- zinc-blende Sn₀.₅Ge₀.₅, P_{Ge}, x_P = 25%: PBEsol unit-cell parameter a 6.108 Å, avg. dopant–NN distance (4 neighbors) 2.634 Å, change in cell volume per atom -0.066 %
- ordered Mg₀.₂Zn₀.₈S(100) surface (No. 82), film 8.6 angstroms in thickness: PBEsol surface energy per unit area 1.0 J m-2
- NbW₂C₂N (No. 156), neutral V_{W} (next to 3 C and 3 N), 24-atom supercell, referenced to the pure elements: PBEsol (remark: doubtful: it includes the strain energy of another functional's geometry) defect formation energy 5.6 eV
- NbSi₂, (0001)-oriented film, ≈9 Å thick, Nb → Ti substitution at the outermost Nb sites: PBEsol N(E) within ~0.2 eV of EF 0.732 states/eV per atom
- FeTi₂S₄(001) surface (No. 12), film 5.1 angstroms in thickness: MACE-MPA-0 (machine-learned potential) surface energy per unit area 1.2 J m-2
- hcp Ru: r2SCAN N(E) within ~0.4 eV of EF 0.811 states/eV per atom
- Cd5STe4 (R3m): LDA cell volume per atom 31 Å³/atom
- GeSiC (Imm2), (010) surface, 3.4 Å film: PBEsol (remark: doubtful) N(E) within ~0.2 eV of EF 0.176 states/eV per atom
- InGaO₃ (No. 160): PBE arithmetic mean of the Voigt and Reuss shear moduli 70.88 GPa, VRH-averaged elastic modulus E 186.4 GPa, elastic modulus C11 261.3 GPa, elastic modulus C12 140.5 GPa, elastic modulus C13 112.4 GPa, elastic modulus C33 260.4 GPa
- L12 Au₃Cu(111) surface, film 11.5 angstroms in thickness: PBE+D3 (remark: doubtful: it includes the strain energy of another functional's geometry) surface energy per unit area 1.7 J m-2
- hexagonal WO3 (P6/mmm): PBE0 calculated band gap 2.4 eV; vs experiment: WO3 (hexagonal, P6/mmm): optical gap 3.17 eV (nanostructure, hydrothermal nanosheet film grown with 20% ethanol, UV-Vis Tauc plot)
- Ta2WMo2 (Fmmm), (010) surface, 6.8 Å film: LDA N(E) within ~0.2 eV of EF 0.993 states/eV per atom
- ordered W₀.₇₅Mo₀.₂₅Si₂ (No. 65): PBE unit-cell parameter a 4.563 Å, cell length b 7.869 Å, c lattice constant 9.124 Å, crystal density 8.841 g/cm3, mean nearest-neighbour (NN) spacing 2.609 Å, shortest interatomic distance d_min 2.600 Å
- KAgBr₂ (No. 164), neutral V_{Ag}, 36-atom simulation cell: PBEsol average outward displacement of the defect's nearest neighbors 0.165 Å, max. displacement of host atoms 0.253 Å
- marcasite-type RuSb2 (Pnnm), (010) surface, 16.7 Å film: PBE E_vac − EF 4.6 eV
- Li₄NH (No. 15), O_{N}, 1 out of 4: r2SCAN ΔE_sub -2.3 eV
- Pd2Si (P-62m), (10-10) surface, 11.1 Å film: PBEsol calculated band gap 0.0 eV; vs experiment: bulk Pd2Si (P-62m): band gap 0 eV (a metal, no gap)
- rock-salt HfN(001) surface (No. 225), film 6.7 angstroms in thickness: r2SCAN mean nearest-neighbour (NN) spacing 2.192 Å, slab thickness between the outermost nuclei 4.713 Å, shortest interatomic distance d_min 2.119 Å
- Mg₂GeSiO₆ (No. 146), neutral V_{Ge}, 40-atom supercell, referenced to the pure elements: PBE (remark: doubtful: it includes the strain energy of another functional's geometry) defect formation energy 10.0 eV
- BaLaFe₂O₆ (No. 225): HSEsol calculated band gap 0.0 eV
- MgCd₄STe₄(010) surface (No. 8), film 9.1 angstroms in thickness: LDA (remark: doubtful: it includes the strain energy of another functional's geometry) surface energy per unit area 0.4 J m-2
- SnSiC2 (P3m1), (11-20) surface, 6.7 Å film: PBE calculated direct band gap 0.865 eV
- Pd (Fm-3m), (111) surface, 13.4 Å film: PW91 N(E) within ~0.2 eV of EF 2.157 states/eV per atom
- ordered Al₀.₂Sc₀.₈N(100) surface (No. 87), film 10.4 angstroms in thickness: r2SCAN surface energy per unit area 1.8 J m-2